{"formula": "a-In-Zn-O (cation ratio In:Zn = 1:2)", "case": "Zn atom (bonded to 4 O at 1.92 to 2.00 Å) (the lower in coupling of 2 such), defect-free quenched configuration #3", "xc": "r2SCAN with semicore states", "remark": "such values missed their lab check; a learned potential made the glass", "nuclear quadrupole coupling constant C_Q of ⁶⁷Zn [MHz]": -19.0}
{"formula": "a-InGaZnO (In:Ga:Zn = 3:1:1)", "case": "Zn atom (bonded to 4 O; 3.66 Å from the defect) at interstitial H (charge -1; as H on metal; nearest metals Zn at 1.6 Å, In at 2.3 Å, In at 2.6 Å, Zn at 3.7 Å and Ga at 3.7 Å)", "xc": "HSE06 on r2SCAN geometries", "remark": "such values missed their lab check; a learned potential made the glass; usually not the lowest form at this charge; includes a lasting rearrangement of the glass", "nuclear quadrupole coupling constant C_Q of ⁶⁷Zn [MHz]": -32.9}
{"formula": "amorphous In-Ga-Zn oxide (In:Ga:Zn = 5:1:6)", "case": "Zn atom (bonded to 5 O at 1.96 to 2.26 Å), defect-free, quenched sample 5", "xc": "r2SCAN with semicore states", "remark": "such values missed their lab check; a learned potential made the glass", "nuclear quadrupole coupling constant C_Q of ⁶⁷Zn [MHz]": -23.2}
{"formula": "a-In-Zn-O (cation ratio In:Zn = 1:5)", "case": "Zn atom (with a share of the trapped electrons; neighbours O at 1.92, 2.01 and 2.01 Å; nearest metal In at 2.52 Å; 1.91 Å from the defect) at an O vacancy with one H 3.5 Å away (charge -1; as H on metal; the missing O was bonded to 1 In and 3 Zn; the metals nearest to the vacant site are In at 1.6 Å, Zn at 1.9 Å, Zn at 2.6 Å, Zn at 2.6 Å and Zn at 3.0 Å)", "xc": "LAK on r2SCAN geometries", "remark": "such values missed their lab check; a learned potential made the glass; metals trap two of the electrons, and in HSE06 such forms are almost never as stable as charge +1; includes a lasting rearrangement of the glass; the sign means little, as η is near 1", "nuclear quadrupole coupling constant C_Q of ⁶⁷Zn [MHz]": 13.4, "EFG tensor asymmetry": 0.91}
{"formula": "amorphous Ga-Zn oxide (Ga:Zn = 1:5)", "case": "Zn atom (bonded to 4 O; to 5 O without the defect; 3.11 Å from the defect) at interstitial H (charge +1; as a hydroxyl; nearest metals Zn at 2.3 Å, Zn at 2.3 Å, Zn at 2.4 Å, Zn at 2.6 Å and Zn at 2.9 Å)", "xc": "LAK on r2SCAN geometries", "remark": "such values missed their lab check; a learned potential made the glass; the sign means little, as η is near 1", "nuclear quadrupole coupling constant C_Q of ⁶⁷Zn [MHz]": 9.6}
{"formula": "a-InGaZnO (In:Ga:Zn = 1:2:1)", "case": "Zn atom (bonded to 4 O; 3.47 Å from the defect) at interstitial H (charge -1; as a hydroxyl; nearest metals Ga at 2.5 Å, Ga at 2.5 Å, Ga at 2.8 Å, In at 2.8 Å and In at 3.0 Å)", "xc": "DFT-r2SCAN", "remark": "such values missed their lab check; a learned potential made the glass; it may ionize in a larger cell; metals trap two of the electrons, and in HSE06 such forms are almost never as stable as charge +1; includes a lasting rearrangement of the glass; the sign means little, as η is near 1", "nuclear quadrupole coupling constant C_Q of ⁶⁷Zn [MHz]": 27.4, "EFG tensor asymmetry": 0.95}
{"formula": "a-InGaZnO (In:Ga:Zn = 1:3:6)", "case": "Zn atom (bonded to 4 O; to 5 O without the defect; 2.41 Å from the defect) at an O vacancy (charge +2; the missing O was bonded to 1 Ga and 2 Zn; nearest metals Zn at 2.3 Å, Zn at 2.4 Å, Ga at 2.5 Å, Zn at 2.9 Å and Ga at 3.0 Å)", "xc": "HSE06 on r2SCAN geometries", "remark": "such values missed their lab check; a learned potential made the glass", "nuclear quadrupole coupling constant C_Q of ⁶⁷Zn [MHz]": 34.8}
{"formula": "amorphous Ga-Zn oxide (Ga:Zn = 1:2)", "case": "Zn atom (bonded to 4 O; 2.44 Å from the defect) at an O vacancy holding one H (charge -1; as H on metal; the missing O was bonded to 1 Ga and 2 Zn; nearest metals Zn at 1.5 Å, Ga at 1.6 Å, Zn at 1.9 Å, Ga at 3.2 Å and Zn at 3.2 Å)", "xc": "LAK on r2SCAN geometries", "remark": "such values missed their lab check; a learned potential made the glass; metals trap two of the electrons, and in HSE06 such forms are almost never as stable as charge +1", "nuclear quadrupole coupling constant C_Q of ⁶⁷Zn [MHz]": 20.6}